With LAK with a full core hole on r2SCAN geometries, we obtain for an O atom (neighbours Ga at 1.82 Å (which has 4 O), Zn at 2.04 Å (4 O), In at 2.14 Å (6 O), Zn at 2.24 Å (4 O)) in a-InGaZnO4 cooled at a rate of 3 × 10¹² K/s (quenched sample no. 3, free of defects, convolved with a 1 eV broadening function, energies calibrated on the observed peak of ZnO) (remark: not checked against measurements; a learned potential made the glass) a peak cross-section of the O K-edge absorption (1st of 2 peaks) of 1.34 Mb and a peak cross-section of the O K-edge absorption (2nd of 2 peaks) of 0.51 Mb.